Computed values

Task: estimate the r2SCAN+rVV10 with HSE06 band edges result for TiN (001) bonded to B-type pentoxide-structured Ta2O5 (100).
Answer: n-type barrier height 0.43 eV

Q: What does r2SCAN with hybrid band edges give for Hf0.7Ca0.3O1.7 on top of GaN (remark: a learned potential made the glass; this method failed a lab check: barrier for electrons)?
A: The conduction-band offset ΔEc (insulator minus the semiconductor) is 2.074 eV.

Task: estimate the r2SCAN+rVV10 with HSE06 band edges result for an YSi (001) contact on CdCN2 (01-12) (remark: this method failed a lab check: a barrier's change between two metals on one substrate).
Answer: n-type barrier height 1.51 eV and p-type barrier height 2.09 eV

Q: What does r2SCAN with HSE06 band edges give for the RuGa/AlGaN2 (000-1) metal-semiconductor junction (remark: this method failed its lab check)?
A: The n-type barrier height is 2.39 eV and the p-type barrier height is 1.79 eV.